Calculated properties

## In₂O₃ in the amorphous phase, In atom (bonded to 6 O; to 5 O without the defect; 3.29 Å from the defect) at interstitial H (charge -1; as a hydroxyl; nearest metals In at 2.6 Å, In at 2.7 Å, In at 2.7 Å, In at 2.8 Å and In at 2.9 Å)
LAK on r²SCAN geometries results
remark: such values missed their lab check, which had only other elements; a learned potential made the glass; it may ionize in a larger cell; metals trap two of the electrons, and in HSE06 such forms are almost never as stable as charge +1
¹¹⁵In NMR quadrupolar coupling parameter C_Q: -76 MHz

## gaseous ZrCl4(NCMe), name: (acetonitrile)tetrachlorozirconium
ωB97M-V//ωB97X-D3(BJ) results
change in cation energy upon geometry optimization from the neutral structure: -1.15 eV
anion total energy change from the neutral's equilibrium geometry to its own (a weakly bound complex of fragments): -0.61 eV